Computed values

Compound; Symmetry; System; Method; Result
(001) Ti4MgN5 surface; Immm; film thickness 14.9 Å; HSE06; density of states within about 0.2 eV of the Fermi level 0.272 states/eV per atom
(010) Al5NiCo2Ru2 surface; Amm2; film thickness 4.1 Å; PBEsol; "density of states within about 0.2 eV of the Fermi level 0.966 states/eV per atom; spin polarisation near the Fermi level -22.82 %; largest spin moment on one atom 1.297 μB"
Ru4NiAl5; P4/mmm; (110) surface, 8.4 Å film; r²SCAN; density of states within about 0.2 eV of the Fermi level 0.710 states/eV per atom
YB2C2; I4/mcm; -; OFR2; density of states within about 0.2 eV of the Fermi level 0.169 states/eV per atom